SnPb5SeTe5 [Pm] was studied in DFT-PBEsol, where its volume equals 32.2 Å³ per atom.
In2Sn7 [P-31m] was studied in DFT-PBEsol, where its volume equals 26.4 Å³ per atom.